At the DFT (r2SCAN) level, a Zn atom (bonded to 4 O; 2.43 Å from the defect) at interstitial H (charge +1; as a hydroxyl; nearest metals Ga at 2.4 Å, Zn at 2.4 Å, Zn at 2.5 Å, Zn at 2.8 Å and Ga at 2.9 Å) in glassy InGaZnO₄ (remark: such values missed their lab check; a learned potential made the glass) shows a nuclear quadrupole coupling constant C_Q of ⁶⁷Zn of -22.6 MHz and an EFG asymmetry parameter η of 0.27.